{"compound": "CdZnPN3", "space_group": "Cc", "method": "HSEsol", "calculated lowest direct bandgap [eV]": 3.96, "D_calc [g/cm^3]": 6.18, "formation energy ΔEcp relative to the most competing phases [meV/atom]": 42}
{"compound": "Ac2TiO2N2", "space_group": "I4/mmm, no. 139", "method": "r2SCANh", "calculated lowest direct bandgap [eV]": 1.41, "D_calc [g/cm^3]": 8.89, "formation energy ΔEcp relative to the most competing phases [meV/atom]": 1}
{"compound": "Mg3BrCl5", "space_group": "P63cm", "method": "HSE06 hybrid DFT", "calculated lowest direct bandgap [eV]": 6.63}
{"compound": "AgMnF4", "space_group": "P21/c", "method": "DFT (PBE)", "calculated lowest direct bandgap [eV]": 1.13}